crystal, case, method, shortest bond length Ti-N [Å], longest bond length Ti-N [Å], bond length Ti-N (to the adsorbate) [Å]
clean TiN(100) slab, "surface Ti atom (bonded to 5 N, and to N of the adsorbate; 0.1 Å below the adsorbate-free surface's top heavy atom) beside intact adsorbed NEt3, coverage 0.86 per nm²", r²SCAN+rVV10, 2.08, 2.12, 2.61